Computed values

When a Ti atom (in Cl3Ti; bonded to 3 Cl, and to 3 Ag of the surface) of the adsorbed product of the step TiCl4 → TiCl3* + Cl* on uncovered (111) face of silver (coverage 0.87 per nm²) is calculated with r2SCAN ΔSCF on r2SCAN+rVV10 geometries (remark: its lab check passed, but had no case like this; its calibration, in a metal, may not carry over; the product may have lower forms; less sure for a transition metal in a compound), the core-level Ti 2p3/2 binding energy (from the Fermi level, calibrated to one measured line) is 455.32 eV. When a Ti atom (in C6H18N3Ti; bonded to 3 N, and to O of the surface) of the adsorbed product of the step O-H* + Ti(NMe2)4 → O-Ti(NMe2)3* + HNMe2 on hydroxylated (111) surface of bixbyite-type In<sub>2</sub>O<sub>3</sub> with a bridging OH coverage of 3.4 nm⁻² (coverage 0.56 per nm²) is calculated with PBEsol ΔSCF on r2SCAN+rVV10 geometries (remark: its lab check passed, but had no case like this; its calibration, in a metal, may not carry over; the product may have lower forms; less sure for a transition metal in a compound), the core-level Ti 2p3/2 binding energy (from the vacuum level of the adsorbate-free surface, calibrated to one measured line) is 460.20 eV. When a surface Ti atom (bonded to 5 O, and to Cl of the adsorbate; 1.6 Å below the adsorbate-free surface's top heavy atom; one of 2 alike) beside intact adsorbed SiHCl3 on hydroxylated (001) surface of anatase TiO<sub>2</sub> with 4.7 terminal OH groups per nm² (coverage 0.78 per nm²) is calculated with HSE06 ΔSCF on r2SCAN+rVV10 geometries (remark: its lab check passed, but had no case like this; the real surface's full reconstruction is left out; its calibration, in a metal, may not carry over; less sure for a transition metal in a compound), the core-level Ti 2p3/2 binding energy (from the vacuum level of the adsorbate-free surface, calibrated to one measured line) is 463.75 eV. We ran r2SCAN ΔSCF on a Ti atom (bonded to 3 N at 1.99 to 2.08 Å, 2 O at 2.17 to 2.27 Å and 1 Cl at 2.45 Å; bonded to the added Cl; in the electrode's outer plane that the polarization points towards) at interstitial Cl (1.5 Å into the orthorhombic Hf0.5Zr0.5O2 from the electrode's outer plane that the polarization points towards) in a stack of TiN(111)/o-Hf<sub>0.5</sub>Zr<sub>0.5</sub>O<sub>2</sub>/TiN(111) capacitor with 5.6 excess O atoms/nm² (remark: atoms' shifts narrowly missed their lab check; one small model of the interface; the oxide has a head-to-head domain wall; includes a wider rearrangement of the stack; atoms move off their sites) and found that its core-level Ti 2p3/2 binding energy (from the Fermi level, calibrated to one measured line) is 454.60 eV and its core-level Ti 2p binding-energy shift (relative to the mean line inside the electrode without the defect) is -0.55 eV. When a Ti atom (bonded to 1 C at 1.95 Å and 5 N at 2.08 to 2.21 Å; bonded to the added C; in the electrode's outer plane) at interstitial C (2.1 Å into the monoclinic HfO2(010) from the electrode's outer plane) in a stack of monoclinic HfO2(010) between TiN(001) electrodes is calculated with LAK ΔSCF on r2SCAN geometries (remark: atoms' shifts narrowly missed their lab check; one small model of the interface; the stack has a lower, rebuilt form; includes a wider rearrangement of the stack; atoms move off their sites), the core-level Ti 2p3/2 binding energy (from the Fermi level, calibrated to one measured line) is 455.29 eV and the core-level Ti 2p binding-energy shift (relative to the mean line inside the electrode without the defect) is 0.32 eV. When a Ti atom (in C9H21O3Ti; bonded to 3 O, and to O of the surface) of the adsorbed product of the step O-SiMe3* + Ti(OiPr)4 → O-Ti(OiPr)3* + SiMe3(OiPr) (earlier: SiMe3(NMe2) binds at O-H and loses NMe2 as HNMe2) on (101) surface of α-cristobalite SiO<sub>2</sub> with a single-silanol density of 4.9 nm⁻² (coverage 0.61 per nm²) is calculated with r2SCAN ΔSCF on r2SCAN+rVV10 geometries (remark: its lab check passed, but had no case like this; its calibration, in a metal, may not carry over; the product may have lower forms; less sure for a transition metal in a compound), the core-level Ti 2p3/2 binding energy (from the vacuum level of the adsorbate-free surface, calibrated to one measured line) is 463.21 eV. When a surface Ti atom (bonded to 5 Si, and to Br of the adsorbate; 0.1 Å above the adsorbate-free surface's top heavy atom) beside adsorbed atomic Br on clean C54 TiSi<sub>2</sub>(001) surface (coverage 0.64 per nm²) is calculated with PBEsol ΔSCF on r2SCAN+rVV10 geometries (remark: its lab check passed, but had no case like this; the thin slab distorts; the surface is metastable, as it has a lower form; includes a rearrangement of the slab; its calibration, in a metal, may not carry over; a bond of the surface opens), the core-level Ti 2p3/2 binding energy (from the Fermi level, calibrated to one measured line) is 454.12 eV. We ran r2SCAN ΔSCF on r2SCAN+rVV10 geometries on a surface Ti atom (bonded to 5 N, and to Cl of the adsorbate; level with the adsorbate-free surface's top heavy atom) beside reacted SiH3Cl (split into SiH3 (on N and Ti) and Cl (on Ti)) on pristine TiN (100) facet (coverage 0.86 per nm²) (remark: its lab check passed, but had no case like this; its calibration, in a metal, may not carry over; other products may be lower) and found that its core-level Ti 2p3/2 binding energy (from the Fermi level, calibrated to one measured line) is 454.92 eV. We ran PBEsol ΔSCF on r2SCAN geometries on a Ti atom (bonded to 3 O at 2.17 to 2.39 Å, 2 Al at 2.59 to 3.01 Å and 1 Ti at 3.33 Å; 3.2 Å from the defect's centre; 1.0 Å outside the electrode's outer plane) at F on C's site (2.1 Å into the electrode from the electrode's outer plane) in a stack of monoclinic HfO<sub>2</sub>(001) slab confined between the (001) faces of two Ti<sub>3</sub>AlC electrodes (remark: atoms' shifts narrowly missed their lab check; one small model of the interface; includes a wider rearrangement of the stack; the stack's own moments are left out) and found that its core-level Ti 2p3/2 binding energy (from the Fermi level, calibrated to one measured line) is 455.04 eV, its core-level Ti 2p binding-energy shift (relative to the mean line inside the electrode without the defect) is 0.45 eV, its initial-state part of the Ti 2p shift (relative to the mean line inside the electrode without the defect) is 0.93 eV and its final-state (screening) part of the Ti 2p shift (relative to the mean line inside the electrode without the defect) is -0.48 eV.